Calculations on Hg7S2Se2Te3 (C2/m) with r²SCAN yield a wavenumber of the lowest-lying optical phonon at the Brillouin zone centre (negative if imaginary) of -88.64 cm⁻¹. Calculations on Li3Ag2AuF6 (C2/m, no. 12) with HISS+SOC yield a wavenumber of the lowest-lying optical phonon at the Brillouin zone centre (negative if imaginary) of 66.62 cm⁻¹. With r²SCAN, we obtain for Co4PtAl5 (P4/mmm, no. 123) (+1.12% shear deformation between [110] and [001]) a wavenumber of the lowest-lying optical phonon at the Brillouin zone centre (negative if imaginary) of 61.88 cm⁻¹. With B1WC, we obtain for cubic CaSiO3 perovskite (Pm-3m, no. 221) ((110) plane strained biaxially by +4.5%) a wavenumber of the lowest-lying optical phonon at the Brillouin zone centre (negative if imaginary) of 139.0 cm⁻¹. Calculations on Li4NI (P4/nmm, no. 129) with LDA yield a wavenumber of the lowest-lying optical phonon at the Brillouin zone centre (negative if imaginary) of -249.6 cm⁻¹. Calculations on hexagonal Fe3Sn (ε = +1% along [1-100], all other strain components zero) with r²SCAN yield a wavenumber of the lowest-lying optical phonon at the Brillouin zone centre (negative if imaginary) of 99.86 cm⁻¹. With rigid-ion Morse (force field), we obtain for MgO (R3m, no. 160) a wavenumber of the lowest-lying optical phonon at the Brillouin zone centre (negative if imaginary) of 95.74 cm⁻¹. With HSE12s, we obtain for Co2AlSi2 (P-3m1) (+1.5% biaxial strain in the (10-10) plane) a wavenumber of the lowest-lying optical phonon at the Brillouin zone centre (negative if imaginary) of 224.1 cm⁻¹. With LDA, we obtain for diamond (C) (+1.2% uniaxial deformation along [111]) a wavenumber of the lowest-lying optical phonon at the Brillouin zone centre (negative if imaginary) of 1284 cm⁻¹, an ε_∞ (isotropic average) of 5.783, an isotropically averaged refractive index n(λ → ∞) of 2.405 and a birefringence (n_e − n_o) of 0.029. Measurements on unstrained C (diamond, Fd-3m) find an electronic permittivity of 5.7 and a refractive index of 2.417 (white light). Measurements on unstrained C (graphite, P63/mmc) find a size of the birefringence of 0.5 (single crystal). Calculations on Mg2CdZnS4 (R3m, no. 160) with PBEsol yield a wavenumber of the lowest-lying optical phonon at the Brillouin zone centre (negative if imaginary) of 68.12 cm⁻¹. With r2SCAN+D3(BJ), we obtain for ordered PtSe1.2Te0.8 (P3m1, no. 156) (at 1.5 gigapascals) a wavenumber of the lowest-lying optical phonon at the Brillouin zone centre (negative if imaginary) of 24.88 cm⁻¹. With PBEsol, we obtain for HfZr2TiO8 (P-42m, no. 111) ((100) plane strained biaxially by +1%) a wavenumber of the lowest-lying optical phonon at the Brillouin zone centre (negative if imaginary) of 109.5 cm⁻¹, an ε_∞ (isotropic average) of 5.747 and an isotropically averaged refractive index n(λ → ∞) of 2.397. With PBEsol, we obtain for Sc2RhPd (Fm-3m) a wavenumber of the lowest-lying optical phonon at the Brillouin zone centre (negative if imaginary) of 110.9 cm⁻¹, an electron-phonon coupling constant λ of 0.215 and an electron mean free path at 300 K of 13.76 nm. With GFN1-xTB (tight binding), we obtain for Nb2S (P4/nmm, no. 129) (+3% uniaxial deformation along [110]) (remark: doubtful: it relaxed to a cell whose proportions differ from the given one's by over 8%) a wavenumber of the lowest-lying optical phonon at the Brillouin zone centre (negative if imaginary) of -35.99 cm⁻¹. Calculations on TiRhPtAu (Pmmm, no. 47) with PET-OMAD-S (machine-learned potential) yield a wavenumber of the lowest-lying optical phonon at the Brillouin zone centre (negative if imaginary) of 98.24 cm⁻¹. With LDA, we obtain for Pt2CuAl (I4/mmm, no. 139) a wavenumber of the lowest-lying optical phonon at the Brillouin zone centre (negative if imaginary) of 96.10 cm⁻¹. With r²SCAN, we obtain for brookite TiO2 (Pbca, no. 61) (-0.8% uniaxial deformation along [001]) a wavenumber of the lowest-lying optical phonon at the Brillouin zone centre (negative if imaginary) of 123.6 cm⁻¹, an ε_∞ (isotropic average) of 6.383 and an isotropically averaged refractive index n(λ → ∞) of 2.527. When unstrained TiO2 (brookite, Pbca) is measured, the refractive index is 2.583 (single crystal, lower of two listed indices). When unstrained TiO2 (rutile, P42/mnm) is measured, the electronic permittivity is 7.37 (weighted mean over directions). Calculations on SrSn5 (P6/mmm, no. 191) (fixed SrIn5 cell) with r²SCAN yield a wavenumber of the lowest-lying optical phonon at the Brillouin zone centre (negative if imaginary) of 18.50 cm⁻¹. Calculations on InGa5As6 (P3m1, no. 156) (fixed InGa5P6 cell) with MACE-MPA-0+D3(BJ) (machine-learned potential) yield a wavenumber of the lowest-lying optical phonon at the Brillouin zone centre (negative if imaginary) of 27.90 cm⁻¹. Calculations on Ba2TlVO6 (Fm-3m, no. 225) with PBEsol (remark: doubtful: two programs disagree under PBEsol) yield a wavenumber of the lowest-lying optical phonon at the Brillouin zone centre (negative if imaginary) of -66.08 cm⁻¹. With PBEsol, we obtain for AgYTe2 (R3m, no. 160) a wavenumber of the lowest-lying optical phonon at the Brillouin zone centre (negative if imaginary) of 20.92 cm⁻¹. Calculations on ScI3 (R-3, no. 148) ((0001) plane strained biaxially by -3%) with r2SCAN+D3(BJ) yield a wavenumber of the lowest-lying optical phonon at the Brillouin zone centre (negative if imaginary) of 47.10 cm⁻¹. Calculations on Mg4LaSi3 (P4/mmm) with PBEsol yield a wavenumber of the lowest-lying optical phonon at the Brillouin zone centre (negative if imaginary) of 105.8 cm⁻¹, a phonon-limited in-plane resistivity ρ_ab at 300 K of 35.32 μΩ·cm, a ρ_ph(300 K) along c of 15.80 μΩ·cm, an electron-phonon coupling constant λ of 0.224 and an electron mean free path at 300 K of 11.08 nm. With PBEsol, we obtain for AgZnSbO4 (I-4, no. 82) a wavenumber of the lowest-lying optical phonon at the Brillouin zone centre (negative if imaginary) of 42.15 cm⁻¹.